Computed values

compound & space group & theory & result \\
\hline
AuInSn & F-43m & r2SCAN meta-GGA & average DOS within approximately ±0.2 eV of the Fermi level 0.317 states/eV per atom; mean Fermi velocity ⟨vF⟩ 11.32 10⁵ m/s \\
SnGe6Si & Amm2 & DFT (PBEsol) & calculated HOMO-LUMO gap 0.000 eV \\